{"compound": "TiS2", "space_group": "P63mc", "method": "PBE+D3(BJ)", "density of states within about 0.2 eV of the Fermi level [states/eV per atom]": 0.180}
{"compound": "tetragonal Ni2YB2Ge", "space_group": "I4/mmm, No. 139", "method": "DFT (PBE)", "density of states within about 0.2 eV of the Fermi level [states/eV per atom]": 0.339}
{"compound": "monoclinic NiPdIr2Ge4", "space_group": "Pm, No. 6", "method": "rSCAN", "density of states within about 0.2 eV of the Fermi level [states/eV per atom]": 0.210}
{"compound": "A15 Nb3Si", "space_group": "Pm-3n, No. 223", "method": "TPSS", "remark": "doubtful", "density of states within about 0.2 eV of the Fermi level [states/eV per atom]": 1.277}
{"compound": "rhombohedral iron palladium", "space_group": "R-3m, No. 166", "method": "DFT (r2SCAN)", "density of states within about 0.2 eV of the Fermi level [states/eV per atom]": 0.855, "mean Fermi velocity [10⁵ m/s]": 3.945, "spin polarisation near the Fermi level [%]": -68.96, "largest spin moment on one atom [μB]": 3.161, "measured": "FePd (CuAuI type, P4/mmm): ordered moment = 2.85 μB (for Fe)"}
{"compound": "tetragonal Ga2Fe3Mo3C2", "space_group": "P-4m2, No. 115", "method": "DFT (r2SCAN)", "density of states within about 0.2 eV of the Fermi level [states/eV per atom]": 0.687, "spin polarisation near the Fermi level [%]": -26.47, "largest spin moment on one atom [μB]": 2.385}
{"compound": "cubic SnMgNi2", "space_group": "Fm-3m, No. 225", "method": "DFT (PBE)", "density of states within about 0.2 eV of the Fermi level [states/eV per atom]": 0.490, "mean Fermi velocity [10⁵ m/s]": 6.588, "shear modulus (Hill average) [GPa]": 41.43, "Young's modulus (Hill average) [GPa]": 110.0, "elastic constant C11 [GPa]": 131.6, "elastic constant C12 [GPa]": 93.95}
{"compound": "monoclinic Al4Ni3", "space_group": "C2/m, No. 12", "system": "on the lattice of Ni3Sn4", "method": "DFT-LDA", "density of states within about 0.2 eV of the Fermi level [states/eV per atom]": 0.503}